Calculated properties

PdSi, (001) film, around 12 Å in thickness by r2SCAN => E$_{vac}$ − E$_{F}$ 4.66 eV
Ga$_{3}$P$_{2}$As (Imm2), (010) surface plane, 5.9 Å thick film by HSE06@PBE => ionization energy 5.52 eV
ordered Hf$_{0.25}$Ti$_{0.75}$N (R$\bar{3}$m) by LDA => average DOS within approximately ±0.4 eV of the Fermi level 0.394 states/eV per atom
GaAs, neutral V$_{\mathrm{Ga}}$ defect, 32-atom host supercell by PBE (remark: doubtful: the moment doesn't fit the electron count, so bands are partly filled on this k-mesh) => total spin magnetic moment of the cell 1.885 Bohr magnetons, maximum local spin moment 0.122 Bohr magnetons
InAl$_{2}$P$_{2}$As (Imm2), (010) surface plane, 12.0 Å thick film by r²SCAN+D3(BJ) => computed energy gap 1.07 eV
Pt$_{2}$B (P6$_{3}$/mmc), (10$\bar{1}$0) surface plane, 7.6 Å thick film by PBE => average DOS within approximately ±0.2 eV of the Fermi level 0.436 states/eV per atom
2H-WSe$_{2}$ by PBE+D3(BJ) => unit-cell edge length a 3.281 Å, cell length c 12.79 Å [experiment: a = 3.286 Å (2H)]
In$_{2}$Ga$_{2}$Se$_{3}$Te, As$_{\mathrm{Se}}$ defect (site 3 of 3) in a sheet, As doping level: 8.33% by PBE (remark: doubtful) => E$_{vac}$ − E$_{F}$ 5.24 eV
WMoSe$_{3}$Te (Pmc2$_{1}$) by PBE+D3(BJ) => heat of formation -0.49 eV atom⁻¹
Te, (10-11) film, about 15 Å thick, with S for the outermost Te by PBE => E$_{vac}$ − E$_{F}$ 5.94 eV
ordered MoS$_{0.25}$Se$_{1.75}$ (Cm), neutral V$_{\mathrm{Mo}}$ defect (site 3 of 4), 24-atom cell, chemical potentials of the pure elements by PBE+D3(BJ) => E$_{f}$ 5.28 eV
HfTiSiGe (P1), neutral V$_{\mathrm{Hf}}$ defect (next to 3 Ge and 4 Si), 32-atom host supercell by PBEsol => average DOS within approximately ±0.4 eV of the Fermi level 0.454 states/eV per atom
MnNi3, (111) film, about 8 Å thick, with Co for the outermost Ni by PBE => average DOS within approximately ±0.2 eV of the Fermi level 1.246 states/eV per atom, electron spin polarization in an energy window around E$_{F}$ -28.28 %, maximum local spin moment 3.285 Bohr magnetons
Nb$_{2}$Se$_{3}$ (P2$_{1}$/m), (010) surface plane, 6.9 Å thick film by PBE => E$_{vac}$ − E$_{F}$ 4.84 eV
YAlO$_{3}$ (R$\bar{3}$c) by PBE => maximum zone-centre vibrational frequency of the computational cell 738.6 cm⁻¹
2H-SnS2 (P-3m1), sheet, 2 layers by PBEsol+D3(BJ) => ionization energy 6.63 eV [experiment: SnS2 (P-3m1): ionisation energy 6.54 eV]
Ge$_{2}$SiN$_{4}$ (I$\bar{4}$2d), neutral Si$_{\mathrm{Ge}}$ defect, 28-atom cell, chemical potentials of the pure elements by PBE => E$_{f}$ -2.21 eV
ordered W$_{0.5}$Mo$_{0.5}$Te$_{2}$ (Cm) by PBE => harmonic average of the effective mass of holes over crystal directions 1.345 m0
Ge2PBr (Pmn21) by rSCAN (remark: doubtful: it includes the strain energy of another functional's geometry) => heat of formation -0.21 eV atom⁻¹
NaLiSi$_{4}$N$_{6}$ (Cm) by PBE => conduction-band effective mass 0.47 m0
WMo$_{2}$Si$_{6}$ (C222) by LDA => heat of formation -0.49 eV atom⁻¹
ZnSnO$_{3}$ (P$\bar{1}$), Al$_{\mathrm{Sn}}$ defect, substitution level 1/6 by PBE => unit-cell edge length a 3.227 Å, b-axis lattice constant 6.069 Å, cell length c 6.727 Å, mean dopant-site bond length (CN = 6) 1.989 Å, ΔV/V (per-atom volumes) -2.876 %
Fe$_{7}$Co (Im$\bar{3}$m), Pt$_{\mathrm{Co}}$ defect, substitution level 1/4 by PBE => average DOS within approximately ±0.4 eV of the Fermi level 0.919 states/eV per atom, electron spin polarization in an energy window around E$_{F}$ 11.01 %, total spin magnetic moment of the cell 67.53 Bohr magnetons, maximum local spin moment 2.290 Bohr magnetons
fluorite-type Al$_{2}$Cu, (110) surface plane, 4.0 Å thick film by PBEsol+D3(BJ) (remark: doubtful: it includes the strain energy of another functional's geometry) => surface formation energy 1.81 J m-2
In$_{2}$GaP$_{2}$As (Imm2) by PBE0@PBE => computed energy gap 1.80 eV
GaAlAsSb (R3m) by AM05 (remark: doubtful: it includes the strain energy of another functional's geometry) => heat of formation -0.20 eV atom⁻¹
LiCuIn$_{2}$F$_{8}$ (C2/m) by PBE (remark: doubtful: it includes the strain energy of another functional's geometry) => energy of mixing ΔE$_{mix}$ (reference states: CuInF$_{4}$ and LiInF$_{4}$, both in space group C2/m) 10.83 meV per atom
Mg2SnGeO6 (R3), neutral Sn vacancy, 40-atom cell, from the pure elements by PBEsol (remark: doubtful) => E$_{f}$ 10.63 eV
InSb, (110) film, thickness ~9 Å, As replacing the outermost Sb atoms by SCAN => computed energy gap 0.64 eV
CrSi (P2$_{1}$3), (001) surface plane, 9.1 Å thick film by PBEsol (remark: doubtful) => average nearest-neighbour interatomic distance 2.306 Å, geometric slab thickness excluding atomic radii 7.694 Å, minimum interatomic distance 2.217 Å
Ca2SbCl (P3m1) by PET-OMAD-S (machine-learned potential) => frequency of the lowest Γ-point optical mode (negative values denote imaginary frequencies) 74.14 cm⁻¹
PtPdSi (I$\bar{4}$m2) by PET-OMAD-S (machine-learned potential) (remark: doubtful) => bulk modulus K 197 GPa